Computed values

Compound & Symmetry & System & Theory & Remark & Total magnetic moment per atom [μB per atom] \\
\hline
cubic HfRhCo$_{4}$ & F$\bar{4}$3m & on the lattice of NbRhCo4 & DFT (PBEsol) & - & 1.01 \\
tetragonal VMoTaO$_{6}$ & P4$_{2}$nm & - & MS0 & not the ground state; doubtful: the run may have ended in a false, metastable or unconverged electronic or spin state & 0.31 \\
trigonal MnSF & P3m1 & - & r²SCAN+SOC & not the ground state & 1.33 \\
orthorhombic TiV$_{2}$Co$_{6}$Sn$_{3}$ & Immm & at 16 GPa & DFT-LDA & - & 0.51 \\
tetragonal Al$_{3}$W$_{2}$V & P4/mmm & on the lattice of Ta3W2V & r²SCAN+SOC & - & 0.56 \\
orthorhombic CaFe$_{2}$Si$_{2}$ & Fmmm & - & DFT-LDA & - & 0.29 \\
tetragonal CoIrAg & I4mm & on the lattice of CoNiAg & HSE06 hybrid DFT & - & 1.00 \\
orthorhombic MgFe$_{2}$O$_{3}$ & Immm & - & DFT-LDA & - & 1.33 \\
rhombohedral NiMoF$_{6}$ & R$\bar{3}$ & - & WC & - & 0.00 \\
cubic Ti$_{4}$N & Pm$\bar{3}$m & on the lattice of Zr4N & HSE06 hybrid DFT & - & 0.22 \\
tetragonal Co$_{8}$Al$_{3}$C & P422 & on the lattice of W8Al3C & DFT (PBEsol) & - & 0.90 \\
orthorhombic LiPr$_{2}$O$_{3}$H & Immm & - & HSE06 hybrid DFT & - & 0.57 \\
rhombohedral YTiBr$_{6}$ & R3 & - & r²SCAN+D3(BJ) & - & 0.12 \\
orthorhombic CoRh$_{2}$Zn & Cmmm & on the lattice of IrRh2Zn & HSE06 hybrid DFT & - & 0.96 \\
rhombohedral BaIrF$_{6}$ & R$\bar{3}$m & +0.75% biaxial strain in the (11-20) plane & r2SCAN meta-GGA & - & 0.12 \\
rhombohedral NiO & R$\bar{3}$m & - & WC+U & - & 0.00 \\